DFT results

Q: What does LAK give for zinc-blende beryllium selenide (space group #216) (-2.4% (111) biaxial strain)?
A: The energy relative to the unstrained cell is 13.04 meV/atom and the mean in-plane stress, positive in tension is -5.153 GPa.

Task: estimate the Tersoff (force field) result for tetragonal ordered Ge0.25Si0.75 (space group #115) (+1.5% equibiaxial strain in (001), other strain components zero).
Answer: energy relative to the unstrained cell 5.866 meV/atom and mean in-plane stress, positive in tension 2.944 GPa

Q: What does r2SCAN give for trigonal InGaAlAs3 (space group #156) ([0001] axis strained uniaxially by -1.5%)?
A: The energy relative to the unstrained cell is 2.212 meV/atom and the uniaxial stress, positive in tension is -1.878 GPa.

Q: What does r2SCAN give for rhombohedral HgSc4As4Se (space group #160) ([11-20] axis strained uniaxially by -3%)?
A: The energy relative to the unstrained cell is 2.711 meV/atom and the uniaxial stress, positive in tension is -1.056 GPa.

Task: estimate the rigid-ion Morse (force field) result for argutite (germanium dioxide) ([001] axis strained uniaxially by -2%).
Answer: energy relative to the unstrained cell 5.792 meV/atom and uniaxial stress, positive in tension -10.03 GPa

Q: What does BEEF-vdW give for Hg2Zn3Se4Te (space group R3m) (+1% biaxial strain in the (0001) plane)?
A: The energy relative to the unstrained cell is 1.217 meV/atom and the mean in-plane stress, positive in tension is 0.767 GPa.

Task: estimate the MS-PBEl result for zinc-blende ZnS (space group F-43m) (+1% biaxial strain in the (111) plane, other dimensions held) (remark: doubtful: the pseudopotential, basis or grid may have caused an error).
Answer: energy relative to the unstrained cell 2.490 meV/atom and mean in-plane stress, positive in tension 1.987 GPa

Task: estimate the GFN1-xTB (tight binding) result for orthorhombic ordered Ga0.75Al0.25P0.25As0.75 (space group #38) (+0.75% (001) biaxial strain).
Answer: energy relative to the unstrained cell 0.672 meV/atom and mean in-plane stress, positive in tension 0.595 GPa